Simulation summary

| crystal | space group | system | functional | work function Φ [eV] |
|---|---|---|---|---|
| Sc$_5$Si$_3$ | I4/mcm | (101) surface, 9.5 Å film | DFT-PBEsol | 3.4 |